Computed values

| crystal | space group | functional | result |
|---|---|---|---|
| Ba4Nb2O9 | P6_3/m | HSE06 hybrid DFT | electronic permittivity 3.56; lowest optical vibration at Γ 41 cm⁻¹; highest vibration at Γ, with the longitudinal shift 809 cm⁻¹ |
| Ga4SnS8 | R3m | HSEsol | electronic permittivity 6.86; lowest optical vibration at Γ 46 cm⁻¹; highest vibration at Γ, with the longitudinal shift 378 cm⁻¹ |
| Al5O6(BO3) | Cmc2_1 | B3LYP | electronic permittivity 2.52; lowest optical vibration at Γ 120 cm⁻¹; highest vibration at Γ, with the longitudinal shift 1423 cm⁻¹ |
| zircon-type yttrium orthovanadate | - | r2SCAN meta-GGA | electronic permittivity 3.96; lowest optical vibration at Γ 92 cm⁻¹; highest vibration at Γ, with the longitudinal shift 967 cm⁻¹; mean frequency of the polar vibrations 246 cm⁻¹ |
| chalcopyrite BeSiAs2 | I-42d | HSEsol | electronic permittivity 9.33; lowest optical vibration at Γ 125 cm⁻¹; highest vibration at Γ, with the longitudinal shift 575 cm⁻¹ |
| Y2Cr2O7 | I4_1/a | HSE06, on the structure from r²SCAN+U | electronic permittivity 5.89 |
| Sc2TiO5 | Cmc2_1 | r2SCAN meta-GGA | electronic permittivity 4.40; lowest optical vibration 113 cm⁻¹; highest vibration at Γ, with the longitudinal shift 856 cm⁻¹; polar coupling factor 1/ε∞ − 1/ε0 0.174 |
| MgTa2N4 | Cmcm | HSE06 hybrid DFT | electronic permittivity 9.11; lowest optical vibration at Γ 23 cm⁻¹; highest vibration at Γ, with the longitudinal shift 898 cm⁻¹ |
| Ca3In2O6 | Pmc21 | r2SCAN meta-GGA | electronic permittivity 3.90; lowest optical vibration at Γ 43 cm⁻¹; highest vibration at Γ, with the longitudinal shift 621 cm⁻¹ |
| chalcopyrite-type NaPN2 | - | r²SCANh | electronic permittivity 3.68; lowest optical vibration at Γ 151 cm⁻¹; highest vibration at Γ, with the longitudinal shift 1224 cm⁻¹ |
| Sn3WO6 | R3 | r2SCAN meta-GGA | electronic permittivity 6.23; lowest optical vibration 59 cm⁻¹; highest vibration at Γ, with the longitudinal shift 840 cm⁻¹ |
| antifluorite potassium telluride | - | r2SCAN meta-GGA | electronic permittivity 3.24 |